Simulation summary

orthorhombic Pd₃Mn₂V in Amm2 was studied in r²SCAN, where its bulk modulus B equals 138 GPa.
Within r2SCAN+rVV10, hexagonal Mo₅P₃ in P6₃/m is found to have a ρ_calc of 8.25 g/cm^3, a formation energy with respect to competing phases of 111 meV atom⁻¹, a cohesive energy (E_coh) of 5.52 eV per atom and a density of states at the Fermi level of 0.60 per eV per atom.
The (20-1) surface of Y3FeNi in C2/m was studied in r²SCAN, where its E_vac − E_F equals 2.8 eV.
InWN3 in P1 was studied in r²SCAN, where its volume per atom equals 20 Å3/atom.